non-crystalline SiO2 with 4.1 surface OH groups per square nanometer, reaction O-H* + MoO2Cl2 → O-MoO2Cl* + HCl at a full inhibitor layer of pivalic acid (bound by tBuCOOH + OH* → C5H9O2* + H2O; 2.8 per nm²), less one molecule per cell,, 1.45 nm² periodic slab, gas held at 10 Pa
functional: transition-state theory on optB88-vdW//r²SCAN+rVV10
remark: not checked against measurements; one patch of a glass that a learned potential made; the slab has a lower form; with estimated vibrations
log₁₀ of the net reaction rate per surface site (s⁻¹) at 250 °C, side reactions ignored: -0.8
log₁₀ of the net reaction rate per surface site (s⁻¹) at 400 °C, side reactions ignored: -0.9
log₁₀ of the net reaction rate per surface site (s⁻¹) at 550 °C, side reactions ignored: -0.9

non-crystalline HfO2 with 6.7 surface OH groups per square nanometer, reaction [C4H9S]* + Ru(EtCp)2 → EtCp* + [C4H9S]Ru(EtCp) (Ru(EtCp)2 = bis(ethylcyclopentadienyl)ruthenium) at a full inhibitor layer of butanethiol (bound by BuSH + OH* → C4H9S* + H2O; 3.3 per nm²), less one molecule per cell,, 1.19 nm² periodic slab, gas held at 10 Pa
functional: transition-state theory on rev-vdW-DF2//r²SCAN+rVV10
remark: not checked against measurements; a lower path may exist; from a constrained structure, not a true saddle; one patch of a glass that a learned potential made; the constraint may raise the top; the separated products may be too high; the true top may be higher; with estimated vibrations
log₁₀ of the net reaction rate per surface site (s⁻¹) at 150 °C, side reactions ignored: -38.2
log₁₀ of the net reaction rate per surface site (s⁻¹) at 250 °C, side reactions ignored: -31.2
log₁₀ of the net reaction rate per surface site (s⁻¹) at 350 °C, side reactions ignored: -26.5

clean (0001) facet of Ru, reaction HfCl4 → HfCl3* + Cl* at a full inhibitor layer of benzaldehyde (bound by benzaldehyde → C7H5O* + ½ H2; 2.5 per nm²), 1.57 nm² periodic slab, gas held at 10 Pa
functional: transition-state theory on optB88-vdW//r²SCAN+rVV10
remark: not checked against measurements; the inhibitors move aside, over an unknown barrier; the product can fall back, so it assumes a further step that takes 1 s; with estimated vibrations
log₁₀ of the net reaction rate per surface site (s⁻¹) at 150 °C, side reactions ignored: -4.7
log₁₀ of the net reaction rate per surface site (s⁻¹) at 250 °C, side reactions ignored: -5.9
log₁₀ of the net reaction rate per surface site (s⁻¹) at 350 °C, side reactions ignored: -7.0

amorphous MoO3 with 4.1 OH/nm² (model of the native oxide on Mo), reaction O-H* + MoO2Br2 → O-MoO2Br* + HBr, 1.46 nm² periodic slab, gas held at 10 Pa
functional: transition-state theory on r²SCAN+rVV10
remark: this method missed its lab check on sticking probabilities; an upper limit; from a constrained structure, not a true saddle; one patch of a glass that a learned potential made; with estimated vibrations
log₁₀ of the net reaction rate per surface site (s⁻¹) at 150 °C, side reactions ignored: -2.2
log₁₀ of the net reaction rate per surface site (s⁻¹) at 250 °C, side reactions ignored: -2.0
log₁₀ of the net reaction rate per surface site (s⁻¹) at 350 °C, side reactions ignored: -1.8
log₁₀ of the net reaction rate per surface site (s⁻¹) at 450 °C, side reactions ignored: -1.7

clean (110) facet of W, reaction C2H5S* → C2H5* + S* at a full inhibitor layer of ethanethiol (bound by EtSH → C2H5S* + ½ H2; 6.1 per nm²), slab cell with a surface area of 1.48 nm²
functional: transition-state theory on rev-vdW-DF2//r²SCAN+rVV10
remark: r2SCAN+rVV10 missed its lab check on layers' densities and losses; other bonds change too; the loss may only thin the layer; the product can fall back, so it assumes a further step that takes 1 s; the products may lie far above their lowest places
log₁₀ of the net reaction rate per surface site (s⁻¹) at 150 °C, side reactions ignored: 3.2
log₁₀ of the net reaction rate per surface site (s⁻¹) at 250 °C, side reactions ignored: 2.6
log₁₀ of the net reaction rate per surface site (s⁻¹) at 350 °C, side reactions ignored: 2.2
log₁₀ of the net reaction rate per surface site (s⁻¹) at 450 °C, side reactions ignored: 1.9

TiN (100), bare, reaction [C2H5O]* + Hf(NMe2)4 → NMe2* + [C2H5O]Hf(NMe2)3 (Hf(NMe2)4 = tetrakis(dimethylamido)hafnium) at a full inhibitor layer of ethanol (bound by EtOH → C2H5O* + ½ H2; 6.7 per nm²), less one molecule per cell,, 1.78 nm² periodic slab, gas held at 10 Pa
functional: transition-state theory on optB88-vdW//r²SCAN+rVV10
remark: not checked against measurements; other bonds change too; with estimated vibrations
log₁₀ of the net reaction rate per surface site (s⁻¹) at 150 °C, side reactions ignored: -28.8
log₁₀ of the net reaction rate per surface site (s⁻¹) at 250 °C, side reactions ignored: -24.8
log₁₀ of the net reaction rate per surface site (s⁻¹) at 350 °C, side reactions ignored: -22.0

native copper oxide modeled as Cu2O(100) with 5.6 bridging OH nm⁻², reaction O-H* + RuCp2 → O-Ru(C5H5)* + CpH (RuCp2 = bis(cyclopentadienyl)ruthenium), 1.43 nm² periodic slab, gas held at 10 Pa
functional: transition-state theory on optB88-vdW//r²SCAN+rVV10
remark: r2SCAN+rVV10 missed its lab check on sticking probabilities; with estimated vibrations
log₁₀ of the net reaction rate per surface site (s⁻¹) at 150 °C, side reactions ignored: -12.5
log₁₀ of the net reaction rate per surface site (s⁻¹) at 250 °C, side reactions ignored: -10.0
log₁₀ of the net reaction rate per surface site (s⁻¹) at 350 °C, side reactions ignored: -8.3
log₁₀ of the net reaction rate per surface site (s⁻¹) at 450 °C, side reactions ignored: -7.1

non-crystalline Al2O3 with 7.2 surface OH groups per square nanometer, reaction [C4H10O3P]* + Ru(tmm)(CO)3 → [C4H10O3P]Ru(tmm)(CO)2* + CO (Ru(tmm)(CO)3 = tricarbonyl(trimethylenemethane)ruthenium) at a full inhibitor layer of butylphosphonic acid (bound by BuPO3H2 + OH* → PC4H10O3* + H2O; 5.4 per nm²), 1.11 nm² periodic slab, gas held at 10 Pa
functional: transition-state theory on r²SCAN+rVV10
remark: not checked against measurements; from a constrained structure, not a true saddle; one patch of a glass that a learned potential made; the final products' energy is unknown; the reference layer relaxed to a lower form; the slab has a lower form; with estimated vibrations
log₁₀ of the net reaction rate per surface site (s⁻¹) at 150 °C, side reactions ignored: -40.4
log₁₀ of the net reaction rate per surface site (s⁻¹) at 250 °C, side reactions ignored: -33.0
log₁₀ of the net reaction rate per surface site (s⁻¹) at 350 °C, side reactions ignored: -28.0

hydroxylated m-ZrO2(-111), bridging OH coverage 4.5 nm⁻², reaction O-[C3H9Si]* + MoCl5 → O-MoCl4* + [C3H9Si]Cl at a full inhibitor layer of (dimethylamino)trimethylsilane (bound by SiMe3(NMe2) + H* → SiC3H9* + C2H7N; 3.0 per nm²), 1.33 nm² periodic slab, gas held at 10 Pa
functional: transition-state theory on HSE06-D3(BJ)//r²SCAN+rVV10
remark: not checked against measurements; a higher saddle may lie on the way; a surface atom is drawn up, over an unknown barrier; an unconfirmed saddle; other bonds change too; with estimated vibrations
log₁₀ of the net reaction rate per surface site (s⁻¹) at 250 °C, side reactions ignored: -0.5
log₁₀ of the net reaction rate per surface site (s⁻¹) at 400 °C, side reactions ignored: -0.5
log₁₀ of the net reaction rate per surface site (s⁻¹) at 550 °C, side reactions ignored: -0.5

clean (110) facet of Mo, reaction Ru(EtCp)2 → Ru(EtCp)* + EtCp* (Ru(EtCp)2 = bis(ethylcyclopentadienyl)ruthenium) at a full inhibitor layer of butanethiol (bound by BuSH → C4H9S* + ½ H2; 5.9 per nm²), 1.54 nm² periodic slab, gas held at 10 Pa
functional: transition-state theory on rev-vdW-DF2//r²SCAN+rVV10
remark: not checked against measurements; from a constrained structure, not a true saddle; the final products' energy is unknown; the inhibitors move aside, over an unknown barrier; with estimated vibrations
log₁₀ of the net reaction rate per surface site (s⁻¹) at 150 °C, side reactions ignored: -94.4
log₁₀ of the net reaction rate per surface site (s⁻¹) at 250 °C, side reactions ignored: -76.7
log₁₀ of the net reaction rate per surface site (s⁻¹) at 350 °C, side reactions ignored: -64.6

amorphous TiO2 with 4.1 OH per nm², reaction Ru(tmm)(CO)3 → Ru(tmm)(CO)2* + CO (Ru(tmm)(CO)3 = tricarbonyl(trimethylenemethane)ruthenium) at a full inhibitor layer of trimethoxy(propyl)silane (bound by Si(nPr)(OMe)3 + H* → SiC5H13O2* + CH4O; 2.0 per nm²), 1.46 nm² cell, gas at 10 Pa
functional: transition-state theory on rev-vdW-DF2//r²SCAN+rVV10
remark: not checked against measurements; one patch of a glass that a learned potential made; with estimated vibrations
log₁₀ of the net reaction rate per surface site (s⁻¹) at 150 °C, side reactions ignored: -17.5
log₁₀ of the net reaction rate per surface site (s⁻¹) at 250 °C, side reactions ignored: -14.4
log₁₀ of the net reaction rate per surface site (s⁻¹) at 350 °C, side reactions ignored: -12.2

bare Cu(111), reaction [C8H17S]* + Ru(tmm)(CO)3 → [C8H17S]Ru(tmm)(CO)2* + CO (Ru(tmm)(CO)3 = tricarbonyl(trimethylenemethane)ruthenium) at a full inhibitor layer of 1-octanethiol (bound by OctSH → C8H17S* + ½ H2; 6.1 per nm²), 1.48 nm² cell, gas at 10 Pa
functional: transition-state theory on rev-vdW-DF2//r²SCAN+rVV10
remark: not checked against measurements; from a constrained structure, not a true saddle; the final products' energy is unknown; with estimated vibrations
log₁₀ of the net reaction rate per surface site (s⁻¹) at 150 °C, side reactions ignored: -110.5
log₁₀ of the net reaction rate per surface site (s⁻¹) at 250 °C, side reactions ignored: -89.5
log₁₀ of the net reaction rate per surface site (s⁻¹) at 350 °C, side reactions ignored: -75.2

amorphous Si3N4 with 4.3 NH2 and 4.3 NH per nm², reaction RuO4 → RuO4* (in which the surface's Si-N bond parts) at a full inhibitor layer of benzotriazole (bound by benzotriazole + NH2* → C6H4N3* + NH3; 3.4 per nm²), 1.16 nm² cell, gas at 10 Pa
functional: transition-state theory on r²SCAN+rVV10
remark: not checked against measurements; a structure isn't fully relaxed; from a constrained structure, not a true saddle; its edge-sharing tetrahedra may be unusually reactive; one patch of a glass that a learned potential made; the final products' energy is unknown; the slab has a lower form; with estimated vibrations
log₁₀ of the net reaction rate per surface site (s⁻¹) at 150 °C, side reactions ignored: -32.2
log₁₀ of the net reaction rate per surface site (s⁻¹) at 250 °C, side reactions ignored: -25.9
log₁₀ of the net reaction rate per surface site (s⁻¹) at 350 °C, side reactions ignored: -21.6

Si(100)-2×1:Cl, with a single Cl on every dimer atom, reaction Ge2H6 → GeH2(GeH3)* + H* (opening one of the surface's Si-Si bonds), 1.18 nm² periodic slab, gas held at 10 Pa
functional: transition-state theory on optB88-vdW//r²SCAN+rVV10
remark: r2SCAN+rVV10 missed its lab check on sticking probabilities; a lower path may exist; the product can fall back, so it assumes a further step that takes 1 s; with estimated vibrations
log₁₀ of the net reaction rate per surface site (s⁻¹) at 150 °C, side reactions ignored: -21.4
log₁₀ of the net reaction rate per surface site (s⁻¹) at 250 °C, side reactions ignored: -17.5
log₁₀ of the net reaction rate per surface site (s⁻¹) at 350 °C, side reactions ignored: -16.5
log₁₀ of the net reaction rate per surface site (s⁻¹) at 450 °C, side reactions ignored: -16.1

clean (0001) facet of Co, reaction Ru(dmbd)(CO)3 → C9H9O3Ru* + H* (by C-H scission; Ru(dmbd)(CO)3 = tricarbonyl(2,3-dimethylbutadiene)ruthenium), 0.84 nm² periodic slab, gas held at 10 Pa
functional: transition-state theory on optB88-vdW//r²SCAN+rVV10
remark: r2SCAN+rVV10 missed its lab check on sticking probabilities; assumes that the H is carried off; crowded by its periodic images; with estimated vibrations
log₁₀ of the net reaction rate per surface site (s⁻¹) at 150 °C, side reactions ignored: 4.2
log₁₀ of the net reaction rate per surface site (s⁻¹) at 250 °C, side reactions ignored: 4.1
log₁₀ of the net reaction rate per surface site (s⁻¹) at 350 °C, side reactions ignored: 4.1
log₁₀ of the net reaction rate per surface site (s⁻¹) at 450 °C, side reactions ignored: 4.1

(3 NH2 + 1 NH3) per 4 top Al atoms on AlN(0001), reaction N-H* + Hf(NEtMe)4 → N-Hf(NEtMe)3* + HNEtMe (Hf(NEtMe)4 = tetrakis(ethylmethylamido)hafnium), 1.00 nm² periodic slab, gas held at 10 Pa
functional: transition-state theory on optB88-vdW//r²SCAN+rVV10
remark: r2SCAN+rVV10 missed its lab check on sticking probabilities; crowded by its periodic images; the polar slab has an unscreened field
log₁₀ of the net reaction rate per surface site (s⁻¹) at 150 °C, side reactions ignored: -2.4
log₁₀ of the net reaction rate per surface site (s⁻¹) at 250 °C, side reactions ignored: -2.8
log₁₀ of the net reaction rate per surface site (s⁻¹) at 350 °C, side reactions ignored: -3.2
log₁₀ of the net reaction rate per surface site (s⁻¹) at 450 °C, side reactions ignored: -3.4

amorphous Si2N2O with 1.7 NH2, 3.4 OH and 3.4 NH per nm², reaction N-H* + MoCl5 → N-MoCl4* + HCl at a full inhibitor layer of (dimethylamino)trimethylsilane (bound by SiMe3(NMe2) + H* → SiC3H9* + C2H7N; 2.5 per nm²), 1.18 nm² cell, gas at 10 Pa
functional: transition-state theory on r²SCAN+rVV10
remark: not checked against measurements; its edge-sharing tetrahedra may be unusually reactive; one patch of a glass that a learned potential made; the slab has a lower form; with estimated vibrations
log₁₀ of the net reaction rate per surface site (s⁻¹) at 250 °C, side reactions ignored: -3.3
log₁₀ of the net reaction rate per surface site (s⁻¹) at 400 °C, side reactions ignored: -3.2
log₁₀ of the net reaction rate per surface site (s⁻¹) at 550 °C, side reactions ignored: -3.2